DFT results

gaseous InMe(OtBu)⁻, singlet, anion of: (tert-butoxo)(methyl)indium / ωB97X-D3(BJ) / r(In-C) (center to ligand) 2.263 Å / d(In–O) 2.145 Å / C–In–O angle 89 degrees
gaseous InMe2(NiPr2) / PBE0-D3(BJ) / d_In-C (central atom-ligand bond) 2.152 Å / d_In-N (central atom-ligand bond) 2.040 Å / IAO atomic charge at the In centre 0.94 e / Q_Bader of the central In 1.32 e
gaseous InMe2(OMe)⁺, doublet, cation of: methoxodimethylindium / ωB97X-D3(BJ) / r(In-C) (center to ligand) 2.087 Å / d(In–O) 2.337 Å / C–In–C interatomic angle 167 degrees / C–In–O angle 96 degrees
gaseous [InMe2(NH2)]2 / PBE0-D3(BJ) / d_In-C (central atom-ligand bond) 2.158 Å / d_In-N (central atom-ligand bond) 2.230 Å / IAO atomic charge at the In centre 0.99 e / Q_Bader of the central In 1.39 e / distance between the two central atoms 3.321 Å
gaseous In(iPr)3⁻, doublet, anion of: triisopropylindium / ωB97X-D3(BJ) / r(In-C) (center to ligand) 2.243 Å / θ_min(C–In–C) 107 degrees / widest angle at indium between two In–C bonds 109 degrees
gaseous In(vinyl)Cl2 / PBE0-D3(BJ) / d_In-C (central atom-ligand bond) 2.108 Å / d_In-Cl (central atom-ligand bond) 2.317 Å / IAO atomic charge at the In centre 0.99 e / Q_Bader of the central In 1.48 e
gaseous InMe2⁺, singlet, cation of: dimethylindium / ωB97X-D3(BJ) / r(In-C) (center to ligand) 2.081 Å / C–In–C interatomic angle 180 degrees
gaseous InMe3(SMe2), name: (dimethyl sulfide)trimethylindium / ωB97X-D3(BJ) / r(In-C) (center to ligand) 2.167 Å / d(In–S) 2.718 Å / θ_min(C–In–C) 118 degrees / widest angle at indium between two In–C bonds 121 degrees / narrowest C–In–S angle 95 degrees / θ_max(C–In–S) 97 degrees